We ran HSE06 on Ba3Ga2Te6 (C2/c) and found that its calculated band gap E<sub>g</sub> is 1.86 eV.
When cadmium selenite (Pnma) is calculated with r2SCAN, the ΔE(VB1–VB2) is 0.00 eV.